| Formula | Symmetry | Functional | Result |
|---|---|---|---|
| cubic PbNiC | F-43m, No. 216 | BLYP | density of electronic states g(E) within roughly 0.2 eV on either side of the Fermi level 0.690 states/eV per atom; mean Fermi velocity ⟨vF⟩ 5.016 10⁵ m/s |
| orthorhombic MoHfSi4 | F222, No. 22 | GGA-PBEsol | cell volume per atom 14.5 Å³ per atom |